| formula | space group | case | functional | remark | result |
|---|---|---|---|---|---|
| PtNiAl3 | #156 | +1.6% uniaxial strain along [1-100] | DFT (PBE) | - | volume per atom 15.3 Å³ per atom |
| TiFeAs | #189 | - | r2SCAN meta-GGA | - | calculated band gap Eg 0.00 eV |
| Pb2Sn2I7Br | - | 2D slab, +2% biaxial strain in its plane | DFT-LDA | doubtful | ionization potential 6.45 eV |
| PdNi3Si4 | #6 | - | DFT (PBEsol) | - | enthalpy of formation -0.58 eV atom⁻¹ |
| Mg5S4Se | #160 | - | DFT (PBE) | doubtful: it includes the strain energy of another functional's geometry | enthalpy of formation -1.31 eV atom⁻¹ |
| W3MoS4Te4 | #156 | -2% biaxial strain in the (0001) plane | rev-vdW-DF2 | - | εzz (z normal to the (0001) plane) 0.932 % |
| HfCd2 | #194 | +2% biaxial strain in the (0001) plane | DFT (PBE) | - | volume per atom 21.7 Å³ per atom |
| Sb2WO6 | #41 | -2% biaxial strain in the (010) plane | DFT (PBEsol) | doubtful | electron effective mass m* 0.94 m₀ |